Computed values

When the gas-phase reaction RuF5 + NH3 → RuF4(NH2) + HF is calculated with ωB97M-V//PBE0-D3(BJ) (remark: not checked against measurements), the enthalpy change of the reaction at 298 K is -91.5 kJ mol⁻¹, the Gibbs energy change on reaction at 298 K and 1 bar is -86 kJ mol⁻¹, the Gibbs energy change on reaction at 500 K and 1 bar is -83 kJ mol⁻¹ and the Gibbs energy change on reaction at 700 K and 1 bar is -81 kJ mol⁻¹.
When the gas-phase reaction AlH2Cl → AlCl + H2 is calculated with RPBE//PBE0-D3(BJ) (remark: not checked against measurements), the molar reaction enthalpy at 298 K is 50.0 kJ mol⁻¹.
We ran ωB97M(2)//PBE0-D3(BJ) on the gas-phase reaction SbH2(SiMe3) → SbH + SiHMe3 (remark: not checked against measurements) and found that its enthalpy change of the reaction at 298 K is 124.1 kJ mol⁻¹.
When the gas-phase ligand exchange WH2Cp2 + Al(CH3)3 → WH(CH3)Cp2 + AlH(CH3)2 is calculated with ωB97M-V//ωB97X-D3(BJ) (remark: not checked against measurements), the ΔH of reaction at 298 K is 77.5 kJ mol⁻¹, the reaction free energy ΔG at 100 °C and 1 bar is 77.4 kJ mol⁻¹, the reaction free energy ΔG at 200 °C and 1 bar is 77.1 kJ mol⁻¹, the reaction free energy ΔG at 300 °C and 1 bar is 76.7 kJ mol⁻¹ and the reaction free energy ΔG at 400 °C and 1 bar is 76.3 kJ mol⁻¹.
When the gas-phase reaction TiBr4 → TiBr3 + Br is calculated with optB88-vdW//PBE0-D3(BJ) (remark: not checked against measurements), the molar reaction enthalpy at 298 K is 348.6 kJ mol⁻¹.
We ran PBE0-D3(BJ)//ωB97X-D3(BJ) on the formation of RuH(dmbd)(CH3)(CO)2 by gas-phase oxidative addition of CH4 to Ru(dmbd)(CO)2 (dmbd: 2,3-dimethylbutadiene) (remark: the same calculation in ωB97M-V missed its lab check on transition metals' reaction enthalpies; a species has a lower, rearranged form; the path may end in a higher isomer of the product) and found that its ΔH of reaction at 298 K is 35.1 kJ mol⁻¹.
We ran r2SCAN-D4//PBE0-D3(BJ) on the gas-phase reaction CHF3 → CF3 + H (remark: not checked against measurements) and found that its molar reaction enthalpy at 298 K is 419.9 kJ mol⁻¹.
We ran r2SCAN+rVV10//PBE0-D3(BJ) on the gas-phase reaction Zn(C2H5)F → Zn(C2H5) + F (remark: not checked against measurements) and found that its molar reaction enthalpy at 298 K is 532.4 kJ mol⁻¹.
We ran CCSD(T)//PBE0-D3(BJ) on the gas-phase reaction Ru(PhEt)(chd) → Ru(PhEt) + chd (PhEt: ethylbenzene, chd: 1,3-cyclohexadiene) (remark: not checked against measurements) and found that its molar reaction enthalpy at 298 K is 379.4 kJ mol⁻¹.
When the gas-phase ligand exchange TiI4 + BCl3 → TiClI3 + BCl2I is calculated with CCSD(T)//ωB97X-D3(BJ) (remark: not checked against measurements), the ΔH of reaction at 298 K is 22.0 kJ mol⁻¹.
When the gas-phase ligand exchange SiH3N(CH3)2 + Al(CH3)3 → SiH2(CH3)(N(CH3)2) + AlH(CH3)2 is calculated with r2SCAN-D4//ωB97X-D3(BJ) (remark: not checked against measurements), the ΔH of reaction at 298 K is -1.9 kJ mol⁻¹.
When the gas-phase reaction MoOCl → MoCl + O is calculated with optB88-vdW//PBE0-D3(BJ) (remark: not checked against measurements), the molar reaction enthalpy at 298 K is 668.9 kJ mol⁻¹.
When the gas-phase reaction OCHCHCO → OCCHCO + H is calculated with r2SCAN-D4//PBE0-D3(BJ) (remark: not checked against measurements), the molar reaction enthalpy at 298 K is 348.2 kJ mol⁻¹.
When the gas-phase reaction MoO2(tBu-amd)2 + NH3 → MoO2(NH2)(tBu-amd) + HtBu-amd (tBu-amd: N,N'-di-tert-butylacetamidinato) is calculated with ωB97M(2)//PBE0-D3(BJ) (remark: not checked against measurements), the enthalpy change of the reaction at 298 K is 46.9 kJ mol⁻¹.
We ran ωB97M-V//PBE0-D3(BJ) on the gas-phase reaction AlMe2Cl + NH3 → AlMeCl(NH2) + CH4 (remark: not checked against measurements) and found that its enthalpy change of the reaction at 298 K is -94.6 kJ mol⁻¹, its Gibbs energy change on reaction at 298 K and 1 bar is -89 kJ mol⁻¹, its Gibbs energy change on reaction at 500 K and 1 bar is -87 kJ mol⁻¹ and its Gibbs energy change on reaction at 700 K and 1 bar is -85 kJ mol⁻¹.
We ran CCSD(T)//PBE0-D3(BJ) on the gas-phase reaction Al(C2H5)2(CH3O) → AlH(C2H5)(CH3O) + C2H4 (remark: the same calculation in ωB97M-V missed its lab check) and found that its molar reaction enthalpy at 298 K is 114.7 kJ mol⁻¹.